Computed values

Calculations on an ordered monolayer of the carboxylic acid C19H38O2 (R-COOH → RCOO* + ½ H2, R = octadecyl) on clean Au(111) single-crystal surface (grafting density 3.92 molecules/nm², 2 per simulation cell) with optB88-vdW on rev-vdW-DF2 geometries (remark: this kind of calculation missed its lab check; such changes were mostly too negative; noisy by about 0.05 eV; without the herringbone reconstruction) yield a work-function modification Δϕ due to the coating of -0.70 eV.
Calculations on Hf0.5Zr0.5O2 in the tetragonal P42/nmc structure with Sr replacing 3.12% of the cations, charge-balanced by vacancies on 1.56% of the O sites (in-plane cell vectors of the polar phase's (111) plane scaled by -2% biaxial strain, own orientation of lowest energy, one special quasi-random Zr16Hf15SrO63 cell) with r2SCAN+rVV10 (remark: the tetragonal cell is distorted, and is tetragonal only on average) yield an O effective coordination number of 3.4 and a mean bond distance of O to its bonded neighbours of 2.138 Å.
With r2SCAN+rVV10, we obtain for single Sc atom on freestanding pristine monolayer 1T-PtSe2 (remark: this method missed its lab check) an Eb at the lowest-energy site, relative to the free atom (positive = bound) of 5.81 eV and a most favourable site energy per Sc atom relative to bulk Sc of -1.61 eV.
Calculations on In on Ta's site in amorphous Ta50Si20N30 (mean over sites) with RPBE on r2SCAN geometries (remark: not checked against measurements; a learned potential made the glass; some hops differ from the host atom's; sites were chosen for an easy hop of the host's atom) yield an impurity–vacancy binding energy with a neighboring V_Ta (positive values mean attraction) of 0.69 eV.
With DFT-HSE06, we obtain for P on O's site in α-quartz SiO2 in P3221 (net spin 1 μB at charge +2 and 2 μB at charge +1, in a metastable form at charge +1) (remark: it has rearranged away from the named sites; such energies were too low in their lab check) a vertical luminescence energy for conduction-band electron capture, initial defect charge +2 of 2.27 eV, a vertical photoionisation energy for electron release from charge state +1 of 7.32 eV, a vertical emission energy for radiative hole capture at charge state +1 of 0.50 eV and a vertical photoionisation energy for hole release from charge state +2 of 5.56 eV.
With one-shot HSE06 on r2SCAN+rVV10 orbitals and geometries, we obtain for a slab model of the monoclinic HfO2 (011) surface (P21/c, free-standing, 8 cation layers) (-1.5% equibiaxial strain, adsorbate-free) (remark: not checked against measurements; the k-mesh can miss a band edge) a mean IE of the two faces of 7.76 eV, an electron affinity averaged over both surfaces of 1.97 eV and a calculated band gap (counting any surface states) of 5.79 eV.
Calculations on the band of the C-H stretch of CH2 bonded to C and N (the 2nd highest in wavenumber of 3 such; 3 modes per cell) at the reacting site after the step Hf(NEtMe)4 → Hf(NEtMe)3* + NEtMe* on bare β-Si3N4(0001) (1.5 nm² cell) with DFT-PBEsol (remark: such values missed their lab check in r2SCAN+rVV10; the product may have lower forms) yield an intensity-weighted band centre (harmonic) of 2920 cm-1.
With B2GP-PLYP-D3(BJ)//ωB97X-D3(BJ), we obtain for the gas-phase dipolar dissociation e⁻ + Ga(CF3) → Ga⁺ + CF3⁻ + e⁻ (remark: not checked against measurements) a thermochemical reaction threshold ΔE(0 K) of 7.04 eV.
Calculations on a regular Si-O bond near the interface of SiO2 on the polar faces of GaN (1.3 Å into the amorphous SiO2 from interface 1, the Ga face, (0001), of GaN against SiO2, total charge 0, reaction: among the atoms of Si-O + H2, a step that breaks Ga-O and H-H and forms Ga-H and O-H) with RPBE (remark: one path at one site in one model; not checked against measurements) yield a reaction energy (negative = exothermic) of 0.12 eV.
Calculations on a surface Al atom (bonded to 5 O, and to F of the adsorbate; 2.0 Å below the adsorbate-free surface's top heavy atom) beside intact adsorbed TaF5 on Al2O3 (amorphous, 7.2 surface OH per nm²) (areal coverage of 0.90 per square nanometer) with HSE06 ΔSCF on r2SCAN+rVV10 geometries (remark: its lab check passed, but had no case like this; one small patch, and a learned potential made the glass; the surface is metastable, as it has a lower form; a bond of the surface opens) yield an Al 2p3/2 core-level shift with respect to the substrate line of 0.52 eV.
With HSE06-D3//r2SCAN+rVV10, we obtain for AlMe2Cl adsorbed on bare tetragonal SrTiO3(001), SrO-ended (intact molecule, surface coverage 0.83 nm^-2) (remark: not checked against measurements; the real surface's reconstruction is left out; counts from the monomer, though the vapour can be largely dimers) an adsorption energy (negative if bound) of -3.92 eV.
With RPBE, we obtain for the Mo-decorated (11-24)[1-100] symmetric tilt grain boundary in hcp Ru (GB solute coverage = 1.55 atoms nm⁻²) (remark: the same calculation in r2SCAN missed its lab check) an impurity segregation energy at its preferred segregation site, relative to its preferred site in bulk ruthenium (negative if bound) of -0.13 eV.
With DFT (LDA), we obtain for BaTiO3 with the perovskite structure ((001) film clamped to the lattice of SrMoO3, space group Cm, pseudocubic axes a ≤ b, single domain at 0 K and fixed strain) (remark: the same calculation in r2SCAN+rVV10 missed its lab check; the cell is polar, so this may be a frozen ferroelectric's response) a relative permittivity normal to the film between −1 and +1 MV/cm of 45.3, an electric-field-induced polarisation at 1 MV/cm along the stiffer of the two film-normal directions of 3.50 μC cm⁻² and an out-of-plane energy storage density at 1 MV/cm (stiffer polarity) of 1.71 J/cm³.
Calculations on [1-100] symmetric tilt grain boundary with (11-21) boundary plane in hcp Os with RPBE (remark: the same calculation in r2SCAN missed its lab check) yield a grain boundary energy of 1.193 J m-2.
Calculations on the mid-slip configuration for 1/3[1-100] on (0001) in chemically random hcp Ru0.917Al0.083 (segregation not included) with RPBE on r2SCAN geometries (remark: not checked against measurements) yield a generalized stacking fault energy (GSFE) of 721 mJ/m².
Calculations on gaseous Cu(acac)(C2H4) (name: (acetylacetonato)(ethylene)copper) with PBE0-D3(BJ)//ωB97X-D3(BJ) (remark: not checked against measurements) yield a vertical IP of 7.97 eV and an adiabatic ionization energy of 7.70 eV.
Calculations on an O atom (bonded to 2 In and 2 Zn; 2.57 Å from the defect) at interstitial H (charge +1; as a hydroxyl; nearest metals Ga at 2.3 Å, Zn at 2.5 Å, In at 2.6 Å, Ga at 2.8 Å and Zn at 3.4 Å) in InGaZnO4 in a low-density amorphous state at 5.24 g/cm³ with LAK on r2SCAN geometries (remark: such values missed their lab check; a learned potential made the glass; includes a lasting rearrangement of the glass) yield an oxygen-17 quadrupolar coupling C_Q of -2.18 MHz.
With HSE06 on r2SCAN geometries, we obtain for an O atom (bonded to 3 In at 2.06 to 2.23 Å) in glassy In2O3 (quenched structure 4, no defects) (remark: such values missed their lab check; a learned potential made the glass) an oxygen-17 quadrupolar coupling C_Q of 5.90 MHz.
Calculations on Ge (Fd-3m) doped with 0.781 at.% substitutional As (3.4×10²⁰ cm⁻³) (non-SOC calculation, ordered array of neutral impurities, host at its undoped r2SCAN lattice constants, conduction band edge defined at L) with HSE06 on r2SCAN geometries (remark: this method missed its lab check) yield a BM shift (undoped host, RBA, same electron density n) of 0.358 eV, an electron optical mass (pristine host, rigid-band model, same carrier concentration) of 0.146 m_0 and an unscreened plasma frequency ħω_p (rigid-band model of the undoped host, same electron density) of 1.80 eV.
With HSE06 on r2SCAN geometries, we obtain for interstitial La in amorphous BN with sp²-hybridized bonding (lowest-energy site per supercell, averaged over supercells) (remark: not checked against measurements; the glass is a bond-switching model; a charge between them is left out, as it didn't stay on the guest) a (1+/3+) transition level above the valence band of 0.81 eV.
With r2SCAN+rVV10//rev-vdW-DF2, we obtain for Ti(C2H5)F3* + H* → TiF3* + C2H6* on Al-terminated Al3Ti(110) (remark: the same calculation in rev-vdW-DF2 missed its lab check) an activation barrier from reactants adsorbed at infinite separation of 0.78 eV.
With r2SCAN+rVV10, we obtain for the reaction Ru(EtCp)2 → C14H17Ru* + H* (by C-H scission; Ru(EtCp)2 = bis(ethylcyclopentadienyl)ruthenium) at a full inhibitor layer of butylphosphonic acid (bound by BuPO3H2 → PC4H10O3* + ½ H2; 5.4 per nm²), less one molecule per cell, on clean (110) facet of W (slab cell with a surface area of 1.48 nm²) (remark: an unconfirmed saddle; the reference layer relaxed to a lower form) an interatomic distance between the reacting carbon and hydrogen atoms at the transition state of 1.66 Å, an interatomic distance between the reacting hydrogen and tungsten atoms at the transition state of 1.79 Å and an interatomic distance between the reacting carbon and tungsten atoms at the transition state of 2.43 Å.
Calculations on the reaction C (second layer) + Si (top layer) → C (top layer) + Si (second layer) (direct exchange between the top two layers; the two bonded atoms swap places directly, with no adatom or vacancy to help) on H/Si(001)-(2×1) with ε∥ = −1.5% (lateral cell area of 2.29 nm²) with HSE06-D3(BJ)//r2SCAN+rVV10 with a ωB97M-V cluster correction (remark: not checked against measurements; a spin crossing wasn't calculated; a structure isn't fully relaxed; its electronic state is in doubt) yield an activation energy of 3.26 eV and a barrier for the reverse reaction of 3.51 eV.
Calculations on O vacancy in amorphous In–Ga–Zn–O with a cation ratio In:Ga:Zn of 1:1:2 (162-atom model no. 4) with DD-PBE0 + transition-state theory with r2SCAN prefactors (remark: a learned potential made the glass; not checked against measurements; corrected for the glass's own relaxation) yield an activation energy for defect diffusion (charge +2, 100–400 °C) of 0.98 eV and a log10 of the diffusion pre-exponential factor D0 in cm²/s, charge state +2, 100 to 400 °C of -2.6.
Calculations on the elementary reaction Ta(NH)I* + H* → Ta(NH)* + HI* on ε-TaN(10-11) with N termination with harmonic transition-state theory on r2SCAN+rVV10//rev-vdW-DF2 (remark: the same calculation in rev-vdW-DF2 missed its lab check on barriers; only an estimate, as no saddle converged) yield a log10 of the forward rate constant in site⁻¹ s⁻¹ at 200 °C and unit coverages of -16.0, a log10 of the forward rate constant in site⁻¹ s⁻¹ at 300 °C and unit coverages of -10.7 and a log10 of the forward rate constant in site⁻¹ s⁻¹ at 400 °C and unit coverages of -7.0.
With r2SCAN+rVV10, we obtain for AlMe2Cl adsorbed on TiN(111), with a full layer of O in the places of the next N (coverage 1.08 per nm², intact) (remark: partly dissociated, with a bond stretched by over 18%; an idealized termination; a bond of the surface opens) a shortest Cl_ads–Ti_surf bond distance of 2.29 Å, a shortest Al_ads–O_surf bond distance of 1.84 Å and a largest change in Al-Cl bond length on adsorption of 0.545 Å.
Calculations on solid Zn(hfac)2 (molecular crystal, C2/c, Z = 4 (primitive cell), ordered model of the disordered structure) with rev-vdW-DF2 (remark: this method missed its lab check on differences between like compounds) yield a ZPE correction to the sublimation energy of -3.0 kJ mol⁻¹.
With PBEsol on r2SCAN+rVV10 geometries, we obtain for a free-standing (110) film of 8 cation layers cut from polar orthorhombic (Pca21) ZrO2 (polar axis c, with 4 H2O taken up on each face per 37 Å² cell) (remark: the same calculation in r2SCAN+rVV10 missed its lab check) a surface energy per unit area (mean of both faces, relative to the crystal and free H2O at 0 K) of -0.71 J m-2 and an E_ads per H2O on the clean slab (negative if exothermic) of -1.298 eV.
Calculations on Ti-site Cu in amorphous TiB2 (averaged over the different sites) with RPBE on r2SCAN geometries (remark: not checked against measurements; a learned potential made the glass) yield a substitution energy relative to bulk Cu and bulk Ti of 2.35 eV.
Calculations on the gas-phase ion-pair formation e⁻ + Ni(CO)2(NCMe) → Ni(CO)2⁻ + MeCN⁺ + e⁻ (NCMe: acetonitrile) with PBE0-D3(BJ)//ωB97X-D3(BJ) (remark: not checked against measurements; the double hybrid and the other functionals disagree) yield a thermochemical reaction threshold ΔE(0 K) of 12.12 eV.
With PBE0-D3(BJ)//ωB97X-D3(BJ), we obtain for dissociative electron attachment to gas-phase TaCl4Br yielding Br⁻ and TaCl4 (remark: not checked against measurements) a thermochemical reaction threshold ΔE(0 K) of -0.29 eV.
With rev-vdW-DF2, we obtain for MoF_ads on molybdenum (110) a d_min(Mo_ads-Mo_surf) of 2.46 Å and a molybdenum–fluorine bond length in the adsorbate of 1.89 Å.